Al3Ni2 in P-3m1, off-center F_Al, Al 2d site by PBEsol (remark: not checked against measurements; a lower pair with a displaced host atom isn't counted; only metastable, as the same atoms are lower as a pair) → formation energy above that of the most favorable F site, at the Ni-rich extreme where the formation energy of a native defect falls to zero 2.18 eV